formula & space group & system & method & remark & ionisation energy by G0W0 [eV] & electron affinity by G0W0 at the most stable face [eV] \\
\hline
Na2AsSe2S & C2/m & (110) surface & band alignment in G0W0 (on r²SCAN's bands) & the crystal distorts in a learned potential & 6.30 & 3.60 \\